Simulation summary

MnIrTe in F-43m | GGA-PBEsol | volume: 18.9 Å³/atom
pyrochlore scandium disilicate | LDA | mean electronic relative permittivity: 4.469 | long-wavelength refractive index (mean over directions): 2.114 | birefringence (extraordinary less ordinary index): 0.000; vs lab value: Sc2Si2O7 (thortveitite, C2/m): refractive index 1.756 (single crystal, at 589 nm, least principal value)
ordered Ta0.5Nb0.5Bi in No. 25, +1% biaxial strain in the (010) plane | r²SCAN | volume: 23.1 Å³/atom
CaMnP2Rh in No. 119, +1% uniaxial strain along [100] | MACE-MPA-0 (machine-learned potential) | energy relative to the unstrained cell: 0.892 meV/atom | uniaxial stress, positive in tension: 1.824 GPa
alpha-calcium | PET-OMAD-S (machine-learned potential) | bulk modulus: 18 GPa; vs lab value: bulk modulus 17.4 GPa (isothermal, piston-cylinder compression)
BaLiN in No. 107 | r²SCAN | hole mass (harmonic mean over directions): 0.747 m_e
MoAu3 in R-3m, on the lattice of MoPd3 | HSE (remark: without LO-TO splitting) | highest zone-center phonon frequency: 258 cm-1
Al2CuNaO4 in No. 166, 2 + 2 superlattice | SevenNet-0 (machine-learned potential) | formation energy: -2.20 eV/atom
ScBr2I in Cmcm | GGA-PBEsol | computed band gap: 1.30 eV
HgMg5O6 in No. 123 | revTPSS (remark: doubtful: it includes the strain energy of another functional's geometry) | formation energy: -2.25 eV/atom
CaCuGe2Mn in No. 119 | LAK | density of states within about 0.2 eV of the Fermi level: 0.264 states/eV per atom | spin polarisation near the Fermi level: 23.35 % | largest spin moment on one atom: 3.846 μB
C3GeSiSn5 in No. 8 | PET-MAD-S 1.6 (machine-learned potential) | bulk modulus: 88 GPa